Q: What does r2SCAN give for WC (tungsten carbide) in #187 (structure type: WC)?
A: The Bader charge of W (on the site beside 6 C) is 1.46 e and the Bader charge of C (on the site beside 6 W) is -1.46 e.

Task: estimate the r2SCAN result for Cu substituting for Al at the Σ5 (210)[001] symmetric tilt grain boundary in L1_2-Al3Sc (Γ = 1/1.12 atoms/nm²) (remark: not checked against measurements).
Answer: change in ideal work of separation per segregant atom, Rice-Wang thermodynamic model, segregant at its most favourable site on either fracture surface (negative if embrittling) 0.68 eV, ΔW_sep per unit area with the solute on its preferred fracture surface, at the most stable site 0.10 J m⁻² and surface binding energy of the solute with respect to a substitutional site in bulk Al3Sc, most stable site on either fracture surface, negative for binding 0.05 eV